Simulation summary

Crystal & Space group & System & Theory & Remark & Lowest stable defect charge state [e] \\
\hline
alpha-quartz silica & - & fluorine at an interstitial site & DD-RSH-CAM & a lower state may be missing; this method missed its lab check & -1 \\
2H-MoSe2 & P63/mmc & Si on Se's site & DFT-HSE06 & a further charge may be stable; a charge may not be stable & -1 \\
GeAsSe & Pnna, orthorhombic & silicon at an interstitial site & DFT-HSE06 & a further charge may be stable; a lower state may be missing; the guest may have taken a host atom's site; this method missed its lab check & 0.00 \\
2H-tungsten diselenide & - & rhodium incorporated on the tungsten sublattice & r2SCAN+rVV10 with HSE06 band edges & a charge may not be stable & -2 \\
Al7BN8 & Cm & Sb on Al's site, an ordered alloy, on the 4b site with 4 N neighbours at a mean 1.90 Å & DFT-HSE06 & a charge may not be stable; the carriers may be the host's own & -3 \\
MgO (magnesium oxide) & - & gold at an interstitial site & DD-RSH-CAM & a further charge may be stable; a lower state may be missing; the guest may have taken a host atom's site; this method missed its lab check & -1 \\
hexagonal lanthanum oxide & P-3m1, trigonal & nitrogen at an interstitial site & DFT-HSE06 & a lower state may be missing; the guest may have taken a host atom's site; a further charge may be stable; this method missed its lab check & -3 \\
tetragonal zirconia & - & argon at an interstitial site & DFT-HSE06 & a lower state may be missing; the carriers may be the host's own; a charge may not be stable; a further charge may be stable; this method missed its lab check & -1 \\
zinc-blende InP & F-43m & interstitial As & DD-RSH-CAM & a lower state may be missing; a further charge may be stable; the guest may have taken a host atom's site; this method missed its lab check & 0.00 \\
4H-SiC & P63mc & Au on Si's site, on the 2b site with 4 C neighbours at a mean 1.89 Å & DFT-HSE06 & - & -3 \\
ferroelectric LiTaO3 & R3c & Ru on Li's site & DFT-HSE06 & a further charge may be stable & -1 \\
cubic Y2O3 & Ia-3 & Pt on Y's site, on the 24d site with 6 O neighbours at a mean 2.28 Å & r2SCAN with HSE06 band edges & - & -3 \\
2H-molybdenum disulfide & - & titanium at an interstitial site & r2SCAN+rVV10 with HSE06 band edges & a lower state may be missing & 0.00 \\
Si2CN4 (silicon carbodiimide nitride) & Aea2, orthorhombic & boron at an interstitial site & r2SCAN with HSE06 band edges & a lower state may be missing; a further charge may be stable; the carriers may be the host's own; a charge may not be stable & -3 \\
Ge (germanium) & - & iron at an interstitial site & DD-RSH-CAM & a lower state may be missing; a further charge may be stable; this method missed its lab check & 0.00 \\
tetragonal PbTiO3 & P4mm & interstitial Cl & DD-RSH-CAM & a lower state may be missing; the guest may have taken a host atom's site; a further charge may be stable; this method missed its lab check & -1 \\
BN & F-43m & As on N's site & DFT-HSE06 & - & 0.00 \\
AlSb (aluminum antimonide) & - & cobalt incorporated on the aluminum sublattice & r2SCAN+rVV10 with HSE06 band edges & a charge may not be stable; a further charge may be stable; this method missed its lab check & -2 \\
B-tantalum pentoxide & - & titanium at an interstitial site & DFT-HSE06 & a lower state may be missing; a charge may not be stable; a further charge may be stable; this method missed its lab check & 0.00 \\
α-silicon nitride & P31c, trigonal & bismuth incorporated on the silicon sublattice, Wyckoff position 6c, coordinated by 4 N at an average distance of 1.74 Å & DFT-HSE06 & a charge may not be stable; a further charge may be stable; the carriers may be the host's own; this method missed its lab check & -5 \\
B4C (boron carbide) & Cm, monoclinic & chromium at an interstitial site & DFT-HSE06 & a lower state may be missing; this method missed its lab check & -2 \\
zinc-blende ZnSe & F-43m & P on Se's site & DD-RSH-CAM & a lower state may be missing; a further charge may be stable; this method missed its lab check & -1 \\
zinc-blende BP & F-43m & interstitial Cr & r2SCAN with HSE06 band edges & a lower state may be missing & 0.00 \\
corundum-type gallium oxide & - & chlorine at an interstitial site & DFT-HSE06 & a lower state may be missing; the guest may have taken a host atom's site; a further charge may be stable; this method missed its lab check & -1 \\
CdTe (cadmium telluride) & - & tin incorporated on the tellurium sublattice & r2SCAN+rVV10 with HSE06 band edges & a charge may not be stable; a further charge may be stable & -2 \\
sinoite (disilicon dinitride oxide) & - & sulfur incorporated on the oxygen sublattice & DD-RSH-CAM & - & -2 \\
rutile tin dioxide & - & cobalt incorporated on the tin sublattice & DFT-HSE06 & a charge may not be stable; a further charge may be stable; this method missed its lab check & -2 \\
α-quartz germanium dioxide & P3121, trigonal & molybdenum at an interstitial site & r2SCAN with HSE06 band edges & a lower state may be missing & -2 \\
corundum (alumina) & - & chromium at an interstitial site & r2SCAN with HSE06 band edges & a lower state may be missing; a further charge may be stable & 0.00 \\
ordered Sc0.125Al0.875N & Cm, monoclinic & tantalum incorporated on the aluminum sublattice, ordered-alloy cell, site 2a, N coordination number 4, mean interatomic distance to these N atoms 1.91 Å & DFT-HSE06 & a charge may not be stable & -2 \\
rhombohedral yttrium oxyfluoride & R-3m, rhombohedral & molybdenum incorporated on the yttrium sublattice & r2SCAN with HSE06 band edges & a charge may not be stable; the carriers may be the host's own & -3 \\
magnesium aluminate spinel & - & chromium incorporated on the magnesium sublattice & DD-RSH-CAM & this method missed its lab check & -1 \\